Calculated properties

| compound | space group | case | functional | remark | result |
|---|---|---|---|---|---|
| AgCu2Br4 | P-42m | at 1 GPa | DFT-PBEsol | - | reflectivity at 589 nm 8.165 %; n at 589 nm 1.788; k at 589 nm 0.124; n at 193 nm 2.432; k at 193 nm 0.896 |
| V6Hf2SiGe3 | C2, No. 5 | at the lattice parameters of Hf2Ta6SiGe3 | DFT-PBEsol | - | reflectivity at 589 nm 52.70 %; n at 589 nm 3.141; k at 589 nm 3.069; n at 193 nm 1.567; k at 193 nm 2.467 |
| InCu4La | Cmmm, No. 65 | at the lattice parameters of LaPd4In | DFT-PBEsol | - | reflectivity at 589 nm 55.26 %; n at 589 nm 1.899; k at 589 nm 2.928; n at 193 nm 0.935; k at 193 nm 1.820 |
| Mo3Al2 | P4/mbm | - | DFT-r2SCAN | - | reflectivity at 589 nm 45.15 %; n at 589 nm 3.633; n at 193 nm 1.481 |
| tetragonal InTe | I4/mcm | - | DFT-PBEsol | - | reflectivity at 589 nm 53.80 %; n at 589 nm 5.201; k at 589 nm 2.565; n at 193 nm 0.852; k at 193 nm 2.112 |
| PdSn | Pnma | - | DFT-PBEsol | - | reflectivity at 589 nm 60.69 %; n at 589 nm 3.135; k at 589 nm 3.848; k at 193 nm 1.978 |
| Ir4NiCu | P3m1 | - | DFT-r2SCAN | - | reflectivity at 589 nm 67.98 %; n at 589 nm 3.205; k at 589 nm 4.728; n at 193 nm 1.081; k at 193 nm 1.899 |
| Li9NSe3 | Pm-3m | on the lattice of Li9NS3 | HSE06+BSE | - | reflectivity at 589 nm 17.16 %; n at 589 nm 2.414 |
| Bi2Mn6P | P-62m, No. 189 | - | DFT-PBEsol | doubtful: it relaxed to a cell whose proportions differ from the given one's by over 8% | reflectivity at 589 nm 58.74 %; n at 589 nm 3.023; k at 589 nm 3.623; n at 193 nm 1.627; k at 193 nm 2.137 |
| NiSc5 | P63/mmc, No. 194 | - | DFT-PBEsol | - | reflectivity at 589 nm 51.31 %; n at 589 nm 2.658; k at 589 nm 2.908; n at 193 nm 1.056; k at 193 nm 1.656 |
| GaCuMg4 | I422, No. 97 | at a pressure of 8 GPa | mBEEF | - | reflectivity at 589 nm 79.34 %; n at 589 nm 1.890; k at 589 nm 5.315; n at 193 nm 0.377; k at 193 nm 1.759 |
| kesterite Cu2CdGeSe4 | - | - | SOGGA | - | reflectivity at 589 nm 26.71 %; n at 589 nm 2.914; k at 589 nm 0.764; n at 193 nm 1.970; k at 193 nm 2.043 |